First-principles data

When a Zn atom (neighbours O at 1.96, 1.97, 1.97 and 1.98 Å; nearest metal In at 2.94 Å; 2.2 Å from the defect) at an O vacancy (charge +2; the missing O was bonded to 2 In and 1 Zn; nearest metals In at 2.1 Å, Zn at 2.2 Å, In at 2.3 Å, Zn at 2.9 Å and In at 2.9 Å) in In-Zn-O in the amorphous phase (In:Zn at. ratio 1:1) is calculated with r2SCAN meta-GGA (remark: such values missed their lab check; a learned potential made the glass), the ⁶⁷Zn C_Q is -10.1 MHz and the EFG asymmetry parameter η is 0.83.
When a Zn atom (bonded to 5 O; 3.90 Å from the defect) at interstitial H (charge -1; as a hydroxyl; nearest metals Zn at 2.2 Å, Ga at 2.4 Å, Ga at 2.6 Å, In at 2.7 Å and Ga at 3.1 Å) in amorphous InGaZnO₄ is calculated with LAK on r2SCAN geometries (remark: such values missed their lab check; a learned potential made the glass; the structure isn't a minimum in HSE06; metals trap two of the electrons, and in HSE06 such forms are almost never as stable as charge +1; includes a lasting rearrangement of the glass), the ⁶⁷Zn C_Q is 10.7 MHz.
When a Zn atom (bonded to 4 O at 1.91 to 2.07 Å) in amorphous indium gallium zinc oxide with an atomic ratio of In:Ga:Zn = 2:1:2 (defect-free, quenched sample 2) is calculated with r2SCAN with semicore states (remark: such values missed their lab check; a learned potential made the glass; the sign means little, as η is near 1), the ⁶⁷Zn C_Q is -19.0 MHz.
When a Zn atom (bonded to 4 O at 1.89 to 2.32 Å) in amorphous indium gallium zinc oxide with an atomic ratio of In:Ga:Zn = 1:3:6 (defect-free, quenched sample 2) is calculated with LAK on r2SCAN geometries (remark: such values missed their lab check; a learned potential made the glass), the ⁶⁷Zn C_Q is 35.4 MHz.
We ran HSE06 on r2SCAN geometries on a Zn atom (bonded to 4 O at 1.92 to 2.15 Å) in amorphous indium gallium zinc oxide with an atomic ratio of In:Ga:Zn = 1:1:2 (defect-free, quenched sample 5) (remark: such values missed their lab check; a learned potential made the glass) and found that its ⁶⁷Zn C_Q is -24.1 MHz.
When a Zn atom (neighbours O at 1.91, 1.94 and 2.01 Å; H at 1.70 Å; nearest metal Zn at 2.97 Å; 1.7 Å from the defect) at interstitial H (charge -1; as H on metal; nearest metals Zn at 1.7 Å, In at 1.9 Å, Zn at 2.3 Å, In at 2.7 Å and In at 3.3 Å) in amorphous In-Ga-Zn oxide (In:Ga:Zn = 3:1:1) is calculated with r2SCAN meta-GGA (remark: such values missed their lab check; a learned potential made the glass; usually not the lowest form at this charge; includes a lasting rearrangement of the glass), the ⁶⁷Zn C_Q is -20.9 MHz and the EFG asymmetry parameter η is 0.85.
When a Zn atom (neighbours O at 1.95, 1.97 and 2.07 Å; H at 1.71 Å; nearest metal Zn at 2.94 Å; 1.71 Å from the defect) at an O vacancy holding two H (charge 0; as two H on metals; the missing O was bonded to 3 In and 1 Zn; nearest metals In at 2.1 Å, Zn at 2.1 Å, In at 2.2 Å, In at 2.6 Å and Zn at 2.9 Å) in In-Zn-O in the amorphous phase (In:Zn at. ratio 1:3) is calculated with HSE06 on r2SCAN geometries (remark: such values missed their lab check; a learned potential made the glass; the sign means little, as η is near 1), the ⁶⁷Zn C_Q is -21.7 MHz and the EFG asymmetry parameter η is 0.87.
We ran r2SCAN meta-GGA on a Zn atom (bonded to 4 O; 3.39 Å from the defect) at interstitial H (charge -1; as H on metal; nearest metals Zn at 1.5 Å, In at 2.2 Å, Zn at 2.5 Å, In at 2.6 Å and Zn at 2.8 Å) in In-Zn-O in the amorphous phase (In:Zn at. ratio 1:2) (remark: such values missed their lab check; a learned potential made the glass; usually not the lowest form at this charge; includes a lasting rearrangement of the glass) and found that its ⁶⁷Zn C_Q is -16.4 MHz and its EFG asymmetry parameter η is 0.41.
When a Zn atom (bonded to 4 O; 3.98 Å from the defect) at an O vacancy holding one H (charge -1; as H on metal; the missing O was bonded to 1 In, 1 Ga and 1 Zn; nearest metals Zn at 1.5 Å, Ga at 1.6 Å, In at 2.4 Å, Ga at 3.1 Å and Zn at 3.3 Å) in amorphous indium gallium zinc oxide with an atomic ratio of In:Ga:Zn = 1:3:2 is calculated with HSE06 on r2SCAN geometries (remark: such values missed their lab check; a learned potential made the glass; the structure isn't a minimum in HSE06; metals trap two of the electrons, and in HSE06 such forms are almost never as stable as charge +1), the ⁶⁷Zn C_Q is 13.2 MHz.
We ran HSE06 on r2SCAN geometries on a Zn atom (bonded to 4 O; to 5 O without the defect; 2.27 Å from the defect) at an O vacancy (charge 0; the missing O was bonded to 2 In, 1 Ga and 1 Zn; nearest metals Ga at 1.6 Å, In at 1.8 Å, Zn at 2.3 Å, In at 2.7 Å and In at 3.5 Å) in amorphous indium gallium zinc oxide with an atomic ratio of In:Ga:Zn = 5:1:6 (remark: such values missed their lab check; a learned potential made the glass) and found that its ⁶⁷Zn C_Q is 42.2 MHz.
When a Zn atom (bonded to 4 O; 2.50 Å from the defect) at interstitial H (charge -1; as a hydroxyl; nearest metals Zn at 2.5 Å, Zn at 2.5 Å, Zn at 2.5 Å, Zn at 2.6 Å and Zn at 3.1 Å) in amorphous indium gallium zinc oxide with an atomic ratio of In:Ga:Zn = 1:1:4 is calculated with r2SCAN meta-GGA (remark: such values missed their lab check; a learned potential made the glass; metals trap two of the electrons, and in HSE06 such forms are almost never as stable as charge +1), the ⁶⁷Zn C_Q is -16.1 MHz and the EFG asymmetry parameter η is 0.69.
When a Zn atom (bonded to 4 O at 1.94 to 2.03 Å) in amorphous indium gallium zinc oxide with an atomic ratio of In:Ga:Zn = 5:1:3 (defect-free, quenched sample 3) is calculated with r2SCAN with semicore states (remark: such values missed their lab check; a learned potential made the glass), the ⁶⁷Zn C_Q is 21.2 MHz.
When a Zn atom (bonded to 4 O; 3.58 Å from the defect) at an O vacancy (charge +2; the missing O was bonded to 1 In and 2 Zn; nearest metals Zn at 2.2 Å, In at 2.6 Å, Zn at 2.9 Å, Zn at 3.2 Å and In at 3.2 Å) in amorphous indium gallium zinc oxide with an atomic ratio of In:Ga:Zn = 3:1:2 is calculated with HSE06 on r2SCAN geometries (remark: such values missed their lab check; a learned potential made the glass), the ⁶⁷Zn C_Q is 20.3 MHz.
We ran LAK on r2SCAN geometries on a Zn atom (bonded to 3 O and 1 H; to 4 O without the defect; 1.76 Å from the defect) at interstitial H (charge -1; as H on metal; nearest metals Zn at 1.6 Å, Zn at 1.8 Å, Zn at 2.8 Å, Zn at 3.2 Å and Ga at 3.3 Å) in Ga-Zn-O in the amorphous phase (Ga:Zn at. ratio 1:2) (remark: such values missed their lab check; a learned potential made the glass; usually not the lowest form at this charge; includes a lasting rearrangement of the glass; the sign means little, as η is near 1) and found that its ⁶⁷Zn C_Q is -15.0 MHz.
We ran HSE06 on r2SCAN geometries on a Zn atom (bonded to 4 O; 3.53 Å from the defect) at interstitial H (charge +1; as a hydroxyl; nearest metals Ga at 2.5 Å, In at 2.7 Å, In at 3.0 Å, In at 3.3 Å and Zn at 3.5 Å) in amorphous indium gallium zinc oxide with an atomic ratio of In:Ga:Zn = 2:1:1 (remark: such values missed their lab check; a learned potential made the glass) and found that its ⁶⁷Zn C_Q is 26.9 MHz.